Calculations on the reaction HCOOH* → HCO* + OH* on Mo(110) precovered with 7.1 F per nm² (1.12 nm² cell) with harmonic transition-state theory on optB88-vdW//rev-vdW-DF2 (remark: the same calculation in rev-vdW-DF2 missed its lab check on clean surfaces' barriers; the barrier may be too high, as the path starts above the reactants' lowest state; the layer rearranges into a higher form than its reference, and a lower one may exist; any barrier to entering the layer is left out) yield a decadic logarithm of the reactive sticking coefficient at 300 °C in the absence of blocking by the layer of 0.0. Calculations on the reaction O2* → 2 O* on Ru(0001) precovered with 11.8 O per nm² (1.02 nm² cell) with harmonic transition-state theory on r2SCAN+rVV10//rev-vdW-DF2 (remark: the same calculation in rev-vdW-DF2 missed its lab check on clean surfaces' barriers; any barrier to entering the layer is left out) yield a decadic logarithm of the reactive sticking coefficient at 300 °C in the absence of blocking by the layer of 0.0.